DFT results

| Formula | Space group | System | Functional | Volume [Å³ per atom] |
|---|---|---|---|---|
| Bi2 S4 Sr1 | R-3m | R-3m ordered phase, 40% dissimilar pairs | r2SCAN+D3(BJ) | 26.5 |
| Ga2 Mg5 Sr1 | Immm | - | DFT (r2SCAN) | 23.9 |